PBEsol run on In3GaN3Sb (Pm) finished: B_0 = 66 GPa
PBEsol run on TaNbCrRu (P4mm) finished: formation energy = -0.22 eV per atom
PBEsol run on Sr2CuInO3Se (P4/nmm, tetragonal), at the lattice parameters of Sr2CuInO3S (remark: without LO-TO splitting) finished: highest-frequency Γ mode without LO–TO splitting = 657 cm-1
r2SCAN run on Sc2AgSn (Fm-3m, cubic), at the lattice parameters of Y2AgSn finished: theoretical E_g = 0.00 eV
WC run on TaZr2W3C3 (P3m1, trigonal) finished: theoretical E_g = 0.00 eV
PET-OMat-S (machine-learned potential) run on ScZr2HgN (P4/mmm, tetragonal) finished: elastic stiffness constant C44 = 79.80 GPa, ν_VRH = 0.263, longitudinal sound velocity v_l (polycrystalline) = 5.345 km/s, polycrystalline shear wave velocity = 3.030 km/s, Debye temperature from elastic constants = 382.9 K
HSE06 run on ZrInAl2 (P4/mmm, tetragonal) (remark: doubtful) finished: Fermi-surface average of v_F = 6.702 10⁵ m/s
PBEsol run on ScAlN2 (I41/amd), -4.5% biaxial strain in the (110) plane finished: ΔE vs. the undeformed cell = 75.56 meV per atom, direction-averaged in-plane stress σ_ip (positive for tension) = -28.77 GPa
PBEsol run on CaLaPdAg (F-43m) finished: theoretical E_g = 0.00 eV
r2SCAN run on Bi5SbWO12 (P1), +3% biaxial strain in the (010) plane finished: lattice strain Δd/d_0 of the (010) planes = -1.694 %
PBEsol run on Li2CdSnS4 (I-42m, tetragonal), biaxially strained by +3% in the (001) plane, cell otherwise fixed finished: static k value = 8.8
SevenNet-l3i5 (machine-learned potential) run on NbMoRh2Pt2Zn2 (C222) finished: G_Hill = 49.93 GPa, VRH Young's modulus = 137.7 GPa, ν_VRH = 0.379, longitudinal sound velocity v_l (polycrystalline) = 4.527 km/s, polycrystalline shear wave velocity = 1.997 km/s, Debye temperature from elastic constants = 271.0 K